DFT results

* Hf3RuZn2 (space group P4/mmm), 99Ru Mössbauer spectrum: r2SCAN meta-GGA Ru Mössbauer shift δ (w.r.t. Ru metal) -0.01 mm/s, Ru quadrupole coupling constant -0.22 mm/s, V_zz(Ru) -2.78 ×10²¹ V/m², asymmetry parameter η of the Ru EFG tensor 0.00
* UPuRuPd (space group F-43m), 99Ru Mössbauer spectrum: r2SCAN meta-GGA Ru Mössbauer shift δ (w.r.t. Ru metal) -0.12 mm/s, Ru quadrupole coupling constant 0.01 mm/s, V_zz(Ru) 0.143 ×10²¹ V/m², asymmetry parameter η of the Ru EFG tensor 0.00
* Ba3CdRuO6 (space group R-3c, no. 167), 99Ru Mössbauer spectrum: r2SCAN meta-GGA Ru Mössbauer shift δ (w.r.t. Ru metal) -0.26 mm/s, Ru quadrupole coupling constant 1.15 mm/s, V_zz(Ru) 14.8 ×10²¹ V/m², asymmetry parameter η of the Ru EFG tensor 0.27
* LaRu2GeN (space group Cmcm, no. 63), 99Ru Mössbauer spectrum: r2SCAN meta-GGA Ru Mössbauer shift δ (w.r.t. Ru metal) -0.33 mm/s, Ru quadrupole coupling constant 0.46 mm/s, V_zz(Ru) 5.95 ×10²¹ V/m², asymmetry parameter η of the Ru EFG tensor 0.90
* Ru2Zn6Ga (space group C2/m), 99Ru Mössbauer spectrum: r2SCAN meta-GGA Ru Mössbauer shift δ (w.r.t. Ru metal) -0.64 mm/s, Ru quadrupole coupling constant 0.50 mm/s, V_zz(Ru) 6.44 ×10²¹ V/m², asymmetry parameter η of the Ru EFG tensor 0.99
* WCoRu2 (space group P4/mmm, no. 123), 99Ru Mössbauer spectrum: r2SCAN meta-GGA Ru Mössbauer shift δ (w.r.t. Ru metal) 0.06 mm/s
* La2RuAl3 (space group R-3m), 99Ru Mössbauer spectrum: r2SCAN meta-GGA Ru Mössbauer shift δ (w.r.t. Ru metal) -0.36 mm/s, Ru quadrupole coupling constant 0.24 mm/s, V_zz(Ru) 3.10 ×10²¹ V/m², asymmetry parameter η of the Ru EFG tensor 0.00
* RuPdGa2 (space group P4/mmm, no. 123), 99Ru Mössbauer spectrum: r2SCAN meta-GGA Ru Mössbauer shift δ (w.r.t. Ru metal) -0.69 mm/s, Ru quadrupole coupling constant 0.05 mm/s, V_zz(Ru) 0.59 ×10²¹ V/m², asymmetry parameter η of the Ru EFG tensor 0.00